Calculated properties

formula, system, functional, remark, aluminum-27 nuclear quadrupole coupling eQV_zz/h [MHz], Voronoi atomic spin population ρ [electrons]
AlN, "Y_Al-Ti_Al pair, charge 0, spin 1/2, about Cs symmetry, nucleus: Al with 4 N at 1.87 to 1.91 Å, 2.95 Å from the atom with the most spin, mean of 2 alike", r2SCAN on HSE06 geometries, -, -2.70, 0.004
theta-Al2O3, "Hf_Al-Ga_Al pair, charge 0, spin 1/2, on the Al site with 4 O at a mean 1.77 Å and the Al site with 6 O at a mean 1.93 Å, about C1 symmetry, nucleus: Al with 6 O at 1.80 to 2.01 Å, 4.42 Å from the atom with the most spin", r2SCAN on HSE06 geometries, this charge is never the stable one, -6.71, 0.008